{"compound": "Ti2VSi2Ge", "space_group": "Cmmm", "system": "(010) surface, 12.8 Å film", "method": "r2SCAN+SOC", "remark": "doubtful: it includes the strain energy of another functional's geometry", "γ_surf [J m-2]": 1.07}
{"compound": "MoTa₂N₃", "space_group": "P6̄m2", "system": "(112̄0) surface, 5.8 Å film", "method": "HSE06", "remark": "doubtful: it includes the strain energy of another functional's geometry", "γ_surf [J m-2]": 2.81}